Computed values

gas-phase reaction BH2(SiH3) → BH2 + SiH3 by ωB97M-V//PBE0-D3(BJ) (remark: not checked against measurements) → bond dissociation enthalpy at 298 K 366.3 kJ/mol, Gibbs energy of reaction at 298 K and 1 bar 325 kJ/mol, Gibbs energy of reaction at 500 K and 1 bar 296 kJ/mol, Gibbs energy of reaction at 700 K and 1 bar 267 kJ/mol
O-site vacancy in amorphous quaternary In–Ga–Zn–O, In:Ga:Zn = 2:3:1, realization no. 5 of the 174-atom cell, electron chemical potential at the CBM, atomic reference ½O₂ by DD-PBE0 (remark: a learned potential made the glass; not checked against measurements) → lowest formation energy plus long-range migration barrier (charge +2) 4.52 eV
diamond cubic Si, point defect Pd_Si, M_tot = 1 μ_B at q = +1, M_tot = 0 μ_B at q = 0 by DD-r²SCAN (remark: the spin is unsure; the carrier changes its orbital on the way; from an extrapolated curve; such barriers missed their lab check, and real ones can be far lower) → classical capture barrier from the configuration-coordinate curves (hole capture at charge 0) 0.09 eV
SiC [P63mc], Ga on Si's site at the C core of the basal 30° Shockley partial, 4H polytype, Burgers vector 1/3⟨1-100⟩, line along ⟨11-20⟩, glide plane (0001), core structure: glide set, with its core atoms paired along the line, one defect per 12.3 Å of line by HSE06 on r²SCAN geometries (remark: the same calculation in r2SCAN missed its lab check in Si) → binding energy to the dislocation (positive if they attract, charge -1) 0.43 eV, binding energy to the dislocation (positive if they attract, charge 0) 1.12 eV